Simulation summary

optB88-vdW//rev-vdW-DF2 gives NH2NH(ad) on a Mo(321) slab preloaded with 1.8 acac ligands per nm² (1.67 nm² cell, acac: acetylacetonate) (remark: the same calculation in rev-vdW-DF2 missed its lab check on clean surfaces; the layer has a lower arrangement that the search missed; the clean surface's cell may differ in width) a change in adsorbate binding energy from the clean surface (positive = weakened, negative = strengthened) of 0.13 eV.